| Crystal | Space group | System | Theory | Remark | Isotropic ¹⁷⁷Hf hyperfine coupling a [MHz] | Axial ¹⁷⁷Hf hyperfine coupling b (A∥ = a + 2b) [MHz] |
|---|---|---|---|---|---|---|
| HfSiO4 | I41/amd | Al on Si's site next to N on O's site, charge +3, spin 1/2, about C1 symmetry, nucleus: Hf with 8 O at 2.00 to 2.41 Å, 3.29 Å from the atom with the most spin | DD-PBE0 on HSE06 geometries | the isotropic part lacks core polarization | 21.0 | 2.98 |